We ran GGA-PBEsol on the (10-10) surface of Pd3Cu in P63/mmc (9.3 Å film) and found that its electron work function is 5.1 eV.